DFT results

crystal & symmetry & theory & result \\
\hline
PbN2Cl2 & C2/m & r2SCAN+rVV10 shifted to the HSE06 gap & refractive index at long wavelengths 1.80; electronic permittivity 3.23; refractive index at 589 nm 1.84; birefringence at long wavelengths 0.109; birefringence at 589 nm 0.119; Abbe number 24 \\
At1 Au4 Cl3 & No. 35 & r2SCAN shifted to the HSE06 gap + SOC & refractive index at long wavelengths 2.50; electronic permittivity 6.27; refractive index at 589 nm 2.75; birefringence at long wavelengths 0.131; birefringence at 589 nm 0.205; onset of direct absorption at 1 per μm 2.39 eV \\
TbErI6 & C2 & r2SCAN+rVV10 shifted to the HSE06 gap & refractive index at long wavelengths 2.09; electronic permittivity 4.37; refractive index at 589 nm 2.18; birefringence at long wavelengths 0.035; birefringence at 589 nm 0.047; Abbe number 16 \\
C26H20N2O4S4 & No. 2 & r2SCAN+rVV10 shifted to the HSE06 gap & refractive index at long wavelengths 2.15; electronic permittivity 4.64; refractive index at 589 nm 2.51; birefringence at long wavelengths 1.119; birefringence at 589 nm 1.189; onset of direct absorption at 1 per μm 1.72 eV \\
CaGe3Cl8 & Cm & r2SCAN+rVV10 shifted to the HSE06 gap & refractive index at long wavelengths 2.02; electronic permittivity 4.08; refractive index at 589 nm 2.15; birefringence at long wavelengths 0.285; birefringence at 589 nm 0.453; Abbe number 8.4 \\
tetragonal perovskite SrSnO3 & - & r2SCAN shifted to the HSE06 gap & refractive index at long wavelengths 1.92; electronic permittivity 3.68; refractive index at 589 nm 1.96; birefringence at long wavelengths 0.010; birefringence at 589 nm 0.009; Abbe number 34 \\
LiMnF4 & P21/c & r2SCAN+U shifted to the HSE06 gap & refractive index at long wavelengths 1.56; electronic permittivity 2.44; refractive index at 589 nm 1.59; birefringence at long wavelengths 0.070; birefringence at 589 nm 0.065; Abbe number 28 \\
Ce2NiF10·8H2O & No. 14 & r2SCAN+U+rVV10 shifted to the HSE06 gap & refractive index at long wavelengths 1.64; electronic permittivity 2.70; refractive index at 589 nm 1.71; birefringence at long wavelengths 0.043; birefringence at 589 nm 0.087; onset of direct absorption at 1 per μm 2.34 eV \\
Al1 Ge1 O6 Pa1 & No. 163 & r2SCAN shifted to the HSE06 gap & refractive index at long wavelengths 1.98; electronic permittivity 3.91; refractive index at 589 nm 2.01; birefringence at long wavelengths 0.022; birefringence at 589 nm 0.024; Abbe number 39 \\
C14H18Br2I2N2 & No. 2 & r2SCAN+rVV10 shifted to the HSE06 gap & refractive index at long wavelengths 1.90; electronic permittivity 3.60; refractive index at 589 nm 1.97; birefringence at long wavelengths 0.605; birefringence at 589 nm 0.717; Abbe number 16 \\
C9H13AgBr2N4S & P-1 & r2SCAN+rVV10 shifted to the HSE06 gap & refractive index at long wavelengths 1.77; electronic permittivity 3.14; refractive index at 589 nm 1.82; birefringence at long wavelengths 0.176; birefringence at 589 nm 0.203; Abbe number 24 \\
Li2PbGeBr6 & R3 & r2SCAN+rVV10 shifted to the HSE06 gap & refractive index at long wavelengths 2.14; electronic permittivity 4.60; refractive index at 589 nm 2.25; birefringence at long wavelengths 0.020; birefringence at 589 nm 0.025; Abbe number 14 \\
Fe3 Nb1 O14 Si2 Sr3 & No. 150 & r2SCAN+U shifted to the HSE06 gap & refractive index at long wavelengths 1.88; electronic permittivity 3.52; refractive index at 589 nm 1.92; birefringence at long wavelengths 0.063; birefringence at 589 nm 0.072; Abbe number 27 \\
F8 Hf1 Li2 Pb1 & No. 82 & r2SCAN shifted to the HSE06 gap + SOC & refractive index at long wavelengths 1.62; electronic permittivity 2.61; refractive index at 589 nm 1.63; birefringence at long wavelengths 0.013; birefringence at 589 nm 0.013; Abbe number 52 \\
Ga1 K1 O4 Sr2 & No. 63 & r2SCAN shifted to the HSE06 gap & refractive index at long wavelengths 1.75; electronic permittivity 3.07; refractive index at 589 nm 1.78; birefringence at long wavelengths 0.022; birefringence at 589 nm 0.025; Abbe number 34 \\
Ra2CdPoO6 & Fm-3m & r2SCAN shifted to the HSE06 gap + SOC & refractive index at long wavelengths 2.31; electronic permittivity 5.35; refractive index at 589 nm 2.26; onset of direct absorption at 1 per μm 1.12 eV; calculated onset above band gap 0.33 eV; onset of direct absorption at 10 per μm 2.85 eV \\